TaAu5 [C2/m], -1.5% biaxial strain in the (001) plane by PBEsol (remark: doubtful) -> energy relative to the unstrained cell 4.715 meV/atom
In1 La1 O1 Y2 [P4/mmm, no. 123], lattice fixed to that of Y2ScInO by HSE06 -> calculated band gap 0.00 eV
Mg1 Rh1 Zn1 Zr1 [F-43m, no. 216] by rSCAN -> formation energy -0.50 eV per atom
Li1 Rb1 Se2 Zn1 [I-4m2, no. 119] by PBEsol -> lowest optical phonon at the zone centre (negative if imaginary) 64.52 cm⁻¹, mean electronic relative permittivity 5.261, long-wavelength refractive index (mean over directions) 2.294
Sn3 Te8 Zr1 [R-3m, no. 166] by rVV10 -> volume 33.4 Å³ per atom
Mo4S7Se [Cm] by rVV10 -> formation energy -0.92 eV per atom
Mg1 O2 Zn1 [R3m, no. 160], (0001) biaxial strain, ε = -1.5% by PBEsol+U -> calculated band gap 2.18 eV; vs lab value: Mg0.5Zn0.5O (alloy): band gap = 4.5 eV (film, metastable solid solution)
Ba1 Cu2 Ni3 [P6/mmm, no. 191] by LAK -> formation energy 0.12 eV per atom
Cr1 Ir3 Mn3 V1 [P-6m2, no. 187], -2% [11-20] uniaxial strain by r2SCAN -> density of states within about 0.2 eV of the Fermi level 1.241 states/eV per atom, energy relative to the unstrained cell 6.705 meV/atom, uniaxial stress, positive in tension -8.946 GPa
Mo3 Pd1 [Pm-3n, no. 223] by HSE06 -> density of states within about 0.2 eV of the Fermi level 0.688 states/eV per atom
Al5 As4 Sb1 [I-4, no. 82] by GFN1-xTB (tight binding) -> bulk modulus 68 GPa
Zn2HgPI3 [Pm] by r2SCAN -> volume 33.5 Å³ per atom
RuPt2 [P-3m1] by PBEsol -> bulk modulus 306 GPa
Al4 As4 S1 Zn1 [R3m, no. 160] by PBEsol -> formation energy -0.51 eV per atom
Ca3Mg3Ge2O2 [Fmm2] by SG4 (remark: doubtful) -> energy of mixing from Ca3GeO and Mg3GeO in the Imma structure 16.80 meV/atom
O4 Pb2 Sn1 [P1, no. 1] by r²SCAN+rVV10 -> volume 17.6 Å³ per atom